Computed values

* HgSnSe$_{2}$, ultrathin sheet: r²SCAN+D3(BJ) ΔE$_{f}$ -0.13 eV/atom
* BiSc$_{3}$SeS (Pmmn), 2/2 superlattice: PBEsol ΔE$_{f}$ -1.39 eV/atom
* RuFeK$_{2}$O$_{6}$ (Fm$\bar{3}$m), 1/1 superlattice: LAK (remark: doubtful: it includes the strain energy of another functional's geometry) ΔE$_{f}$ -1.47 eV/atom
* Ni$_{2}$TeSe$_{3}$S$_{3}$ (P31m), 1/1 superlattice: PBEsol ΔE$_{f}$ -0.16 eV/atom
* Y$_{3}$AsTe$_{2}$ (P$\bar{3}$m1): r2SCAN ΔE$_{f}$ -1.69 eV/atom
* ZrNi2SiGe (I4mm), 3 + 3 superlattice: SevenNet-l3i5 (machine-learned potential) ΔE$_{f}$ -0.70 eV/atom
* Al2PSb (R-3m): HSE06 (remark: doubtful: it includes the strain energy of another functional's geometry) ΔE$_{f}$ -0.16 eV/atom
* Li2SiTe3 (Imm2): PBEsol ΔE$_{f}$ -0.47 eV/atom